Compound  Space group  Case  Functional  Remark  Result
cubic Laves phase SrPd2  -  at the r2SCAN equilibrium geometry  r2SCAN + Boltzmann transport with a constant relaxation time  this method missed its lab check on Hall coefficients for a constant mean free path; the mean Hall coefficient's sign depends on the scattering that is assumed  weak-field ordinary Hall coefficient at 295 K 0.351 ×10⁻¹⁰ m³/C
trigonal strontium digermanide  -  at the r2SCAN equilibrium geometry  r2SCAN + Boltzmann transport with a constant mean free path  this method missed its lab check; the mean Hall coefficient's sign depends on the scattering that is assumed; the bands' parts of the mean Hall coefficient nearly cancel, so unequal scattering could change even its sign; so anisotropic that a polycrystal's value can lie far from the mean  ordinary Hall coefficient R_0 at 295 K in a weak field parallel to a (negative for electron-like carriers) -6.82 ×10⁻¹⁰ m³/C; ordinary weak-field Hall coefficient at 295 K with the field along the c axis (negative for electron-like carriers) -19.8 ×10⁻¹⁰ m³/C; direction-averaged ordinary low-field Hall coefficient R_H at 295 K (negative for electrons) -11.2 ×10⁻¹⁰ m³/C
V2GeC  P63/mmc, No. 194  -  r2SCAN + Boltzmann transport with electron-phonon scattering  this method missed its lab check on Hall coefficients for a constant mean free path  ordinary Hall coefficient R_0 at 295 K in a weak field parallel to a (negative for electron-like carriers) 0.552 ×10⁻¹⁰ m³/C; ordinary weak-field Hall coefficient at 295 K with the field along the c axis (negative for electron-like carriers) 1.03 ×10⁻¹⁰ m³/C; direction-averaged ordinary low-field Hall coefficient R_H at 295 K (negative for electrons) 0.711 ×10⁻¹⁰ m³/C; 295 K Hall mobility calculated from directional means (phonon scattering only) 2.5 cm²/Vs
Ni2Zn3Si  Fd-3m  r2SCAN structure  PBEsol + Boltzmann transport with a constant relaxation time  the same calculation in r2SCAN missed its lab check on Hall coefficients for a constant mean free path  weak-field ordinary Hall coefficient at 295 K 1.80 ×10⁻¹⁰ m³/C
tungsten(IV) telluride (WTe2)  Pmn21, No. 31  r2SCAN-relaxed structure, a < b < c  LAK + Boltzmann transport with a constant relaxation time  the same calculation in r2SCAN missed its lab check on Hall coefficients for a constant mean free path; without dispersion, so weakly bound layers or chains may lie too far apart; its Fermi surface is small, so slight doping could change this greatly; so anisotropic that a polycrystal's value can lie far from the mean  ordinary Hall coefficient R_0 at 295 K in a weak field parallel to a (negative for electron-like carriers) -181 ×10⁻¹⁰ m³/C; ordinary R_H at 295 K (H ∥ b, low-field limit, negative if electron-like) -202 ×10⁻¹⁰ m³/C; ordinary weak-field Hall coefficient at 295 K with the field along the c axis (negative for electron-like carriers) -142 ×10⁻¹⁰ m³/C; direction-averaged ordinary low-field Hall coefficient R_H at 295 K (negative for electrons) -175 ×10⁻¹⁰ m³/C
Hf5Ir3  P63/mcm, No. 193  at the r2SCAN equilibrium geometry  HSE06 + Boltzmann transport with a constant relaxation time  the same calculation in r2SCAN missed its lab check on Hall coefficients for a constant mean free path; so anisotropic that a polycrystal's value can lie far from the mean  ordinary Hall coefficient R_0 at 295 K in a weak field parallel to a (negative for electron-like carriers) -3.94 ×10⁻¹⁰ m³/C; ordinary weak-field Hall coefficient at 295 K with the field along the c axis (negative for electron-like carriers) -25.8 ×10⁻¹⁰ m³/C; direction-averaged ordinary low-field Hall coefficient R_H at 295 K (negative for electrons) -11.2 ×10⁻¹⁰ m³/C
Ti5Ge3  P63/mcm  r2SCAN structure  PBEsol + Boltzmann transport with a constant mean free path  the same calculation in r2SCAN missed its lab check; a component's sign depends on the scattering that is assumed  ordinary Hall coefficient R_0 at 295 K in a weak field parallel to a (negative for electron-like carriers) -0.537 ×10⁻¹⁰ m³/C; ordinary weak-field Hall coefficient at 295 K with the field along the c axis (negative for electron-like carriers) 2.62 ×10⁻¹⁰ m³/C; direction-averaged ordinary low-field Hall coefficient R_H at 295 K (negative for electrons) 0.516 ×10⁻¹⁰ m³/C
H-phase Ti2CS  -  at the r2SCAN equilibrium geometry  LAK + Boltzmann transport with a constant relaxation time  the same calculation in r2SCAN missed its lab check on Hall coefficients for a constant mean free path  ordinary Hall coefficient R_0 at 295 K in a weak field parallel to a (negative for electron-like carriers) -17.9 ×10⁻¹⁰ m³/C; ordinary weak-field Hall coefficient at 295 K with the field along the c axis (negative for electron-like carriers) -10.2 ×10⁻¹⁰ m³/C; direction-averaged ordinary low-field Hall coefficient R_H at 295 K (negative for electrons) -15.3 ×10⁻¹⁰ m³/C
YCu4In  F-43m  r2SCAN structure  HSE06 + Boltzmann transport with a constant relaxation time  the same calculation in r2SCAN missed its lab check on Hall coefficients for a constant mean free path; its Fermi surface is small, so slight doping could change this greatly  weak-field ordinary Hall coefficient at 295 K -1340 ×10⁻¹⁰ m³/C
LiSr2Ge3  Fmmm, No. 69  r2SCAN-relaxed structure, a < b < c  LAK + Boltzmann transport with a constant mean free path  the same calculation in r2SCAN missed its lab check; the mean Hall coefficient's sign depends on the scattering that is assumed; so anisotropic that a polycrystal's value can lie far from the mean  ordinary Hall coefficient R_0 at 295 K in a weak field parallel to a (negative for electron-like carriers) -17.3 ×10⁻¹⁰ m³/C; ordinary R_H at 295 K (H ∥ b, low-field limit, negative if electron-like) -32.9 ×10⁻¹⁰ m³/C; ordinary weak-field Hall coefficient at 295 K with the field along the c axis (negative for electron-like carriers) 40.5 ×10⁻¹⁰ m³/C; direction-averaged ordinary low-field Hall coefficient R_H at 295 K (negative for electrons) -3.23 ×10⁻¹⁰ m³/C
Zr2Ni2Sn  P42/mnm, No. 136  at the r2SCAN equilibrium geometry  r2SCAN+SOC + Boltzmann transport with a constant relaxation time  the same calculation in r2SCAN missed its lab check on Hall coefficients for a constant mean free path; the mean Hall coefficient's sign depends on the scattering that is assumed  ordinary Hall coefficient R_0 at 295 K in a weak field parallel to a (negative for electron-like carriers) -0.761 ×10⁻¹⁰ m³/C; ordinary weak-field Hall coefficient at 295 K with the field along the c axis (negative for electron-like carriers) -1.87 ×10⁻¹⁰ m³/C; direction-averaged ordinary low-field Hall coefficient R_H at 295 K (negative for electrons) -1.13 ×10⁻¹⁰ m³/C
Li5Tl2  R-3m, No. 166  at the r2SCAN equilibrium geometry  HSE06 + Boltzmann transport with a constant mean free path  the same calculation in r2SCAN missed its lab check; a component's sign depends on the scattering that is assumed  ordinary Hall coefficient R_0 at 295 K in a weak field parallel to a (negative for electron-like carriers) 0.977 ×10⁻¹⁰ m³/C; ordinary weak-field Hall coefficient at 295 K with the field along the c axis (negative for electron-like carriers) 1.09 ×10⁻¹⁰ m³/C; direction-averaged ordinary low-field Hall coefficient R_H at 295 K (negative for electrons) 1.02 ×10⁻¹⁰ m³/C
L12 Pt3In  -  at the r2SCAN equilibrium geometry  HSE06 + Boltzmann transport with a constant mean free path  the same calculation in r2SCAN missed its lab check  weak-field ordinary Hall coefficient at 295 K 2.88 ×10⁻¹⁰ m³/C
Ni2SnP  Pnma, No. 62  r2SCAN-relaxed structure, b < c < a  r2SCAN + Boltzmann transport with a constant relaxation time  this method missed its lab check on Hall coefficients for a constant mean free path; so anisotropic that a polycrystal's value can lie far from the mean  ordinary Hall coefficient R_0 at 295 K in a weak field parallel to a (negative for electron-like carriers) 3.30 ×10⁻¹⁰ m³/C; ordinary R_H at 295 K (H ∥ b, low-field limit, negative if electron-like) -0.254 ×10⁻¹⁰ m³/C; ordinary weak-field Hall coefficient at 295 K with the field along the c axis (negative for electron-like carriers) 1.98 ×10⁻¹⁰ m³/C; direction-averaged ordinary low-field Hall coefficient R_H at 295 K (negative for electrons) 1.67 ×10⁻¹⁰ m³/C
SrNbO3  Pnma  r2SCAN structure, axes a < c < b  r2SCAN+SOC + Boltzmann transport with a constant relaxation time  the same calculation in r2SCAN missed its lab check on Hall coefficients for a constant mean free path  ordinary Hall coefficient R_0 at 295 K in a weak field parallel to a (negative for electron-like carriers) -3.04 ×10⁻¹⁰ m³/C; ordinary R_H at 295 K (H ∥ b, low-field limit, negative if electron-like) -3.05 ×10⁻¹⁰ m³/C; ordinary weak-field Hall coefficient at 295 K with the field along the c axis (negative for electron-like carriers) -3.01 ×10⁻¹⁰ m³/C; direction-averaged ordinary low-field Hall coefficient R_H at 295 K (negative for electrons) -3.03 ×10⁻¹⁰ m³/C
Ir6Sn5B2  P-62m, No. 189  at the r2SCAN equilibrium geometry  HSE06 + Boltzmann transport with a constant relaxation time  the same calculation in r2SCAN missed its lab check on Hall coefficients for a constant mean free path  ordinary Hall coefficient R_0 at 295 K in a weak field parallel to a (negative for electron-like carriers) 8.29 ×10⁻¹⁰ m³/C; ordinary weak-field Hall coefficient at 295 K with the field along the c axis (negative for electron-like carriers) -0.659 ×10⁻¹⁰ m³/C; direction-averaged ordinary low-field Hall coefficient R_H at 295 K (negative for electrons) 5.31 ×10⁻¹⁰ m³/C
Ti2Rh  I4/mmm, No. 139  at the r2SCAN equilibrium geometry  PBEsol + Boltzmann transport with a constant mean free path  the same calculation in r2SCAN missed its lab check  ordinary Hall coefficient R_0 at 295 K in a weak field parallel to a (negative for electron-like carriers) -0.692 ×10⁻¹⁰ m³/C; ordinary weak-field Hall coefficient at 295 K with the field along the c axis (negative for electron-like carriers) 3.66 ×10⁻¹⁰ m³/C; direction-averaged ordinary low-field Hall coefficient R_H at 295 K (negative for electrons) 0.759 ×10⁻¹⁰ m³/C
SnTa3S6  P63/mcm, No. 193  at the r2SCAN equilibrium geometry  r2SCAN + Boltzmann transport with a constant relaxation time  this method missed its lab check on Hall coefficients for a constant mean free path; so anisotropic that a polycrystal's value can lie far from the mean  ordinary Hall coefficient R_0 at 295 K in a weak field parallel to a (negative for electron-like carriers) 6.35 ×10⁻¹⁰ m³/C; ordinary weak-field Hall coefficient at 295 K with the field along the c axis (negative for electron-like carriers) 14.3 ×10⁻¹⁰ m³/C; direction-averaged ordinary low-field Hall coefficient R_H at 295 K (negative for electrons) 9.01 ×10⁻¹⁰ m³/C
Sc2Au2Sn  P4/mbm  r2SCAN structure  PBEsol + Boltzmann transport with a constant mean free path  the same calculation in r2SCAN missed its lab check; so anisotropic that a polycrystal's value can lie far from the mean  ordinary Hall coefficient R_0 at 295 K in a weak field parallel to a (negative for electron-like carriers) -1.24 ×10⁻¹⁰ m³/C; ordinary weak-field Hall coefficient at 295 K with the field along the c axis (negative for electron-like carriers) 5.72 ×10⁻¹⁰ m³/C; direction-averaged ordinary low-field Hall coefficient R_H at 295 K (negative for electrons) 1.08 ×10⁻¹⁰ m³/C
ZrPtSi  Pnma  r2SCAN structure, axes b < a < c  LAK + Boltzmann transport with a constant mean free path  the same calculation in r2SCAN missed its lab check; the mean Hall coefficient's sign depends on the scattering that is assumed  ordinary Hall coefficient R_0 at 295 K in a weak field parallel to a (negative for electron-like carriers) -154 ×10⁻¹⁰ m³/C; ordinary R_H at 295 K (H ∥ b, low-field limit, negative if electron-like) 68.0 ×10⁻¹⁰ m³/C; ordinary weak-field Hall coefficient at 295 K with the field along the c axis (negative for electron-like carriers) 83.7 ×10⁻¹⁰ m³/C; direction-averaged ordinary low-field Hall coefficient R_H at 295 K (negative for electrons) -0.740 ×10⁻¹⁰ m³/C
La4Rh3  I-43d, No. 220  at the r2SCAN equilibrium geometry  r2SCAN + Boltzmann transport with a constant relaxation time  this method missed its lab check on Hall coefficients for a constant mean free path  weak-field ordinary Hall coefficient at 295 K -1.19 ×10⁻¹⁰ m³/C
C15b AuBe5  -  at the r2SCAN equilibrium geometry  LAK + Boltzmann transport with a constant relaxation time  the same calculation in r2SCAN missed its lab check on Hall coefficients for a constant mean free path  weak-field ordinary Hall coefficient at 295 K -1.20 ×10⁻¹⁰ m³/C
Hf6PtAl2  P-62m  r2SCAN structure  HSE06 + Boltzmann transport with a constant mean free path  the same calculation in r2SCAN missed its lab check; so anisotropic that a polycrystal's value can lie far from the mean  ordinary Hall coefficient R_0 at 295 K in a weak field parallel to a (negative for electron-like carriers) -4.07 ×10⁻¹⁰ m³/C; ordinary weak-field Hall coefficient at 295 K with the field along the c axis (negative for electron-like carriers) 20.0 ×10⁻¹⁰ m³/C; direction-averaged ordinary low-field Hall coefficient R_H at 295 K (negative for electrons) 3.96 ×10⁻¹⁰ m³/C
La3Ga  Pm-3m, No. 221  at the r2SCAN equilibrium geometry  LAK + Boltzmann transport with a constant mean free path  the same calculation in r2SCAN missed its lab check; the lattice has imaginary phonons at 295 K in one or more functionals  weak-field ordinary Hall coefficient at 295 K -1.49 ×10⁻¹⁰ m³/C
Zr2InN  P63/mmc  r2SCAN structure  r2SCAN+SOC + Boltzmann transport with a constant mean free path  the same calculation in r2SCAN missed its lab check  ordinary Hall coefficient R_0 at 295 K in a weak field parallel to a (negative for electron-like carriers) -2.56 ×10⁻¹⁰ m³/C; ordinary weak-field Hall coefficient at 295 K with the field along the c axis (negative for electron-like carriers) -4.81 ×10⁻¹⁰ m³/C; direction-averaged ordinary low-field Hall coefficient R_H at 295 K (negative for electrons) -3.31 ×10⁻¹⁰ m³/C
SrNiIn4  Cmcm, No. 63  geometry optimized at the r²SCAN level, axis convention a < c < b  LAK + Boltzmann transport with a constant mean free path  the same calculation in r2SCAN missed its lab check  ordinary Hall coefficient R_0 at 295 K in a weak field parallel to a (negative for electron-like carriers) -1.32 ×10⁻¹⁰ m³/C; ordinary R_H at 295 K (H ∥ b, low-field limit, negative if electron-like) 0.054 ×10⁻¹⁰ m³/C; ordinary weak-field Hall coefficient at 295 K with the field along the c axis (negative for electron-like carriers) 3.32 ×10⁻¹⁰ m³/C; direction-averaged ordinary low-field Hall coefficient R_H at 295 K (negative for electrons) 0.683 ×10⁻¹⁰ m³/C
CsCl-type LuCd  Pm-3m  r2SCAN structure  r2SCAN + Boltzmann transport with a constant mean free path  this method missed its lab check; the mean Hall coefficient's sign depends on the scattering that is assumed  weak-field ordinary Hall coefficient at 295 K 1.21 ×10⁻¹⁰ m³/C
LuGa3  Pm-3m  r2SCAN structure  LAK + Boltzmann transport with a constant relaxation time  the same calculation in r2SCAN missed its lab check on Hall coefficients for a constant mean free path  weak-field ordinary Hall coefficient at 295 K -2.65 ×10⁻¹⁰ m³/C
YHg3  P63/mmc, No. 194  at the r2SCAN equilibrium geometry  LAK + Boltzmann transport with a constant relaxation time  the same calculation in r2SCAN missed its lab check on Hall coefficients for a constant mean free path; the mean Hall coefficient's sign depends on the scattering that is assumed  ordinary Hall coefficient R_0 at 295 K in a weak field parallel to a (negative for electron-like carriers) -1.50 ×10⁻¹⁰ m³/C; ordinary weak-field Hall coefficient at 295 K with the field along the c axis (negative for electron-like carriers) -0.372 ×10⁻¹⁰ m³/C; direction-averaged ordinary low-field Hall coefficient R_H at 295 K (negative for electrons) -1.12 ×10⁻¹⁰ m³/C
YCBr  C2/m, No. 12  r²SCAN meta-GGA geometry, axes labelled c, a, b from longest to shortest  HSE06 + Boltzmann transport with a constant relaxation time  the same calculation in r2SCAN missed its lab check on Hall coefficients for a constant mean free path; without dispersion, so weakly bound layers or chains may lie too far apart; so anisotropic that a polycrystal's value can lie far from the mean; numerically unsure, as it hardly conducts in one direction  direction-averaged ordinary low-field Hall coefficient R_H at 295 K (negative for electrons) -1.75 ×10⁻¹⁰ m³/C
A15 Ta3Sn  -  at the r2SCAN equilibrium geometry  LAK + Boltzmann transport with a constant relaxation time  the same calculation in r2SCAN missed its lab check on Hall coefficients for a constant mean free path  weak-field ordinary Hall coefficient at 295 K 4.70 ×10⁻¹⁰ m³/C
La3ZrSb5  P63/mcm, No. 193  at the r2SCAN equilibrium geometry  r2SCAN+SOC + Boltzmann transport with a constant mean free path  the same calculation in r2SCAN missed its lab check; without dispersion, so weakly bound layers or chains may lie too far apart; may not be converged; so anisotropic that a polycrystal's value can lie far from the mean  ordinary Hall coefficient R_0 at 295 K in a weak field parallel to a (negative for electron-like carriers) 6.91 ×10⁻¹⁰ m³/C; ordinary weak-field Hall coefficient at 295 K with the field along the c axis (negative for electron-like carriers) 8.65 ×10⁻¹⁰ m³/C; direction-averaged ordinary low-field Hall coefficient R_H at 295 K (negative for electrons) 7.49 ×10⁻¹⁰ m³/C